Computed values

solid Ga(C7H14NOS)3 (C7H14NOS has SMILES CC(C)N(C(=O)[S-])C(C)C) (molecular crystal, space group P-1, 2 formula units per primitive cell, hypothetical packing copied from the In analogue) was studied in rev-vdW-DF2, where its mean Ga-O bond length equals 2.287 Å, its mean Ga-S bond length equals 2.344 Å, its shortest intermolecular O···H distance equals 2.30 Å, its min. intermol. H-H dist. equals 2.18 Å, its shortest intermolecular C···H distance equals 2.78 Å and its shortest intermolecular Ga···C distance equals 4.04 Å.